1. ReTiMo2Te8 (Pmm2): DFT-PBEsol calculated band gap 0.00 eV
2. orthorhombic Ge₂SSe (Pmn2₁), biaxial ε_∥ = -1.5%, (010) plane: GLLB-SC hole mass (harmonic mean over directions) 0.269 m_e
3. yuanjiangite (AuSn): DFT-PBEsol formation energy -0.21 eV per atom; vs lab value: formation enthalpy = -30.5 kJ/mol (hexagonal, 298 K)
4. orthorhombic As₂In₅PSb₂ (Imm2), biaxial ε_∥ = +1.5%, (001) plane: DFT-PBE lattice constant a 4.538 Å, lattice constant b 22.65 Å, lattice constant c 6.218 Å, density 5.188 g/cm³, mean distance to the nearest neighbour 2.693 Å, shortest distance from Sb to its first shell of neighbours 2.839 Å